r2SCAN meta-GGA predicts that CsRbAu2Te2Se4 (C2) has a distance from rubidium to the closest atom in its first coordination shell of 3.526 Å and a longest center-to-vertex distance in the Rb coordination polyhedron of 4.001 Å.
HSE06 hybrid DFT gives RbKZnSn (P21/m, #11) a distance from rubidium to the closest atom in its first coordination shell of 3.809 Å and a longest center-to-vertex distance in the Rb coordination polyhedron of 4.750 Å.
HSE06 hybrid DFT gives ordered CsK0.5Rb0.5PtC2 (Cm, #8) a distance from rubidium to the closest atom in its first coordination shell of 3.277 Å and a longest center-to-vertex distance in the Rb coordination polyhedron of 3.969 Å.